First-principles data

With SCAN+rVV10, we obtain for trigonal Cr1 Mo1 N4 V2 (P$\bar{3}$m1, no. 164) (+2% biaxial strain in the (0001) plane) a N(E) within ~0.2 eV of E$_{F}$ of 0.363 states/eV per atom, an elastic strain energy of 15.86 meV/atom and a mean biaxial stress (tension positive) of 14.18 GPa. With PBEsol, we obtain for YMnFeGe2 (I-4m2) (+1.5% biaxial strain in the (001) plane, other dimensions held) an elastic strain energy of 5.914 meV/atom and a mean biaxial stress (tension positive) of 4.115 GPa. Calculations on trigonal C4 Hf1 Si1 V2 (P3m1, no. 156) (at 8 GPa) with TM yield a N(E) within ~0.2 eV of E$_{F}$ of 0.614 states/eV per atom. Calculations on trigonal Ag4 Cu1 In3 (P3m1, no. 156) (+1.6% biaxial strain in the (11-20) plane) with r2SCAN yield a computed VBM–CBM gap of 0.00 eV. Calculations on rhombohedral Be2 Ir1 O6 Zn1 (R$\bar{3}$, no. 148) with MACE-MPA-0 (machine-learned potential) yield a bulk modulus K of 137 GPa. With r2SCAN+D3(BJ), we obtain for C2Cl16Si6 (P-1) (at 3 GPa) a V/N of 21.1 Å³/atom. With HISS, we obtain for triclinic As2 Ba2 Mn1 N1 Ni1 (P1, no. 1) (spins up-up-down) a net magnetic moment μ of 0.10 μ_B/atom. With PBEsol, we obtain for cubic Au2 Li1 (Fd$\bar{3}$m, no. 227) (remark: doubtful) a V/N of 18.8 Å³/atom. Calculations on monoclinic Ta7 W1 (C2/m, no. 12) with PET-OMat-S (machine-learned potential) yield a V/N of 18.0 Å³/atom. Calculations on FeTe3 (P21/m) with HSE06 (remark: doubtful: it includes the strain energy of another functional's geometry) yield a ΔH$_{f}$ of 0.32 eV/atom. Calculations on triclinic C$_{20}$H$_{19}$NO$_{4}$ (P$\bar{1}$, no. 2) (-1.2% biaxial strain in the (010) plane) with RS-DDH yield a computed E$_{g}$ (direct) of 3.869 eV. With PET-OMat-S+D3(BJ) (machine-learned potential), we obtain for BiSbSe2Te (R-3m) a ΔH$_{f}$ of -0.25 eV/atom.